| crystal | case | method | remark | energy of the +1/0 transition level relative to the valence-band edge of Si0.25Ge0.75 [eV] | E_c − E(+1/0), Si0.25Ge0.75 [eV] | (+1/0) charge transition level above the VBM of amorphous SiO2 [eV] | E_CBM(a-SiO2) − ε(+1/0) [eV] |
|---|---|---|---|---|---|---|---|
| unsaturated Ge bond with Ge_2Si back-bonds near the SiO2/Si0.25Ge0.75(001) interface, Si0.25Ge0.75 being strain-free | in the Si0.25Ge0.75, 0.5 Å away from interface 2 | HSE06 | one site in one model; one charge is only metastable; this method failed its lab check on Si and SiC | -0.40 | 1.23 | 3.98 | 3.49 |